Q: What does DFT (r2SCAN) give for the (011) surface of rubidium zinc sulfide (Rb₂Zn₃S₄) [Ibam] (top layer ZnS, then Rb)?
A: The surface energy is 0.42 J/m².

Task: estimate the DFT (r2SCAN) result for the (131) surface of holmium nickel silicide (HoNiSi₂) [Cmcm] (top layer Ni, then Si).
Answer: surface energy 1.47 J/m²

Task: estimate the DFT (r2SCAN) result for the (001) surface of Ho₂Ni₂In intermetallic [Cmmm] (top layer a half layer of Ho, then Ni₂In).
Answer: surface energy 1.58 J/m²

Task: estimate the DFT (r2SCAN) result for orthorhombic perovskite barium plutonate(001) surface (top layer 2 O, then O).
Answer: surface energy 0.97 J/m²

Task: estimate the r²SCAN+rVV10 result for Cd₂Sn₂SbP₃(100) surface [C2] (top layer a half layer of P, then Cd).
Answer: surface energy 0.80 J/m²

Task: estimate the DFT (r2SCAN) result for the (001) surface of hafnium zirconium copper silicide (HfZrCuSi₄) [Cmcm] (top layer HfZrCuSi₄, then HfZrCuSi₄).
Answer: surface energy 1.84 J/m²

Q: What does DFT (r2SCAN) give for the (100) surface of Nb (niobium) (top layer Nb, then Nb)?
A: The surface energy is 2.43 J/m².
In experiments on Nb (Im-3m), the mean surface energy is 2.1 J/m² (high temperature, printed temperature unit doubtful).

Task: estimate the DFT (r2SCAN) result for Heusler Co₂FeGe(111) surface [Fm3̄m] (top layer a half layer of Ge, then Co).
Answer: surface energy 2.36 J/m²

Task: estimate the DFT (r2SCAN) result for CaTiTeO₆(112̄0) surface [P312] (top layer 2 O, then O).
Answer: surface energy 1.24 J/m²

Task: estimate the DFT (r2SCAN) result for the (011) surface of yttrium silver copper fluoride (YAg₂CuF₈) [P1̄] (top layer a half layer of Cu, then F).
Answer: surface energy 0.41 J/m²

Q: What does DFT (r2SCAN) give for the (110) surface of gallium chromium niobium oxide (GaCrNbO₆) [P4₂nm] (top layer 3 O, then Ga₂Cr₂Nb₂O₆)?
A: The surface energy is 0.72 J/m².

Task: estimate the DFT (r2SCAN) result for the (100) surface of B2 AuZn [Pm-3m] (ending in half a plane of Zn over Au).
Answer: surface energy 1.14 J/m²

Task: estimate the DFT (r2SCAN) result for the (100) surface of sodium magnesium nickel hydride (Na₂Mg₂NiH₆) [Pnma] (top layer 2 H, then Na).
Answer: surface energy 0.43 J/m²

Task: estimate the r²SCAN+rVV10 result for the (010) surface of Pb3Bi2S6 [C2/m] (ending in Pb3Bi2S6 over Pb3Bi2S6).
Answer: surface energy 0.58 J/m²

Q: What does r²SCAN+U give for Ba₂La₂CoTe₂O₁₂(011̄5) surface [R3̄] (top layer O (out of TeO₃), then LaO₂, Ba, O, TeO₂ (out of TeO₃), Co, TeO₃, O, Ba, LaO₂, LaO₂, Ba, O, TeO₃ and Co)?
A: The surface energy is 1.36 J/m².

Task: estimate the DFT (r2SCAN) result for the (201̄) surface of titanium tantalum carbide (Ti₅TaC₄) [C2/m] (top layer a half layer of Ti, then Ti and 2 C).
Answer: surface energy 2.97 J/m²

Q: What does DFT (r2SCAN) give for hexagonal vanadium disilicide(0001) surface (top layer VSi₂, then VSi₂)?
A: The surface energy is 2.08 J/m².

Q: What does r²SCAN+rVV10 give for the (010) surface of barium silver tin selenide (BaAg₂SnSe₄) [I222] (top layer 2 Se, then BaAg₂Sn)?
A: The surface energy is 0.39 J/m².

Task: estimate the DFT (r2SCAN) result for the (100) surface of holmium palladium arsenide (HoPdAs) [Pnma] (top layer Ho, then Pd).
Answer: surface energy 1.51 J/m²

Q: What does DFT (r2SCAN) give for the (10-10) surface of TiGe2 [P6222] (ending in half a plane of Ti over 2 Ge)?
A: The surface energy is 1.44 J/m².

Q: What does DFT (r2SCAN) give for Ca₃GeN₃(011̄2) surface [R3̄] (top layer Ca, then N)?
A: The surface energy is 1.02 J/m².

Task: estimate the DFT (r2SCAN) result for LiCa₄B₃N₆(100) surface [Im3̄m] (top layer a half layer of Ca, then N).
Answer: surface energy 1.34 J/m²

Task: estimate the DFT (r2SCAN) result for the (001) surface of LiSr2Si3 [Fddd] (ending in half a plane of Sr over LiSi3).
Answer: surface energy 0.94 J/m²

Task: estimate the DFT (r2SCAN) result for the (111) surface of ZrW2 [Fd-3m] (ending in half a plane of W over Zr).
Answer: surface energy 3.26 J/m²